compound & symmetry & theory & volume per atom [Å³/atom] \\
\hline
Sr2Pb4Te3Se3 & C2/m & HSE06 hybrid DFT & 33 \\
Mn2PtNi9 & P-3m1 & SevenNet-0 (machine-learned potential) & 11 \\
FrOsF6 & R-3 & r2SCAN meta-GGA & 19 \\
CaZnS2 & Pmmn & DFT (PBEsol) & 19 \\